Simulation summary

- rhombohedral Mg<sub>4</sub>AlSb (R-3m), (11-20) surface plane, thickness t = 4.7 Å: DFT-PBEsol E<sub>vac</sub> − E<sub>CBM</sub> 3.31 eV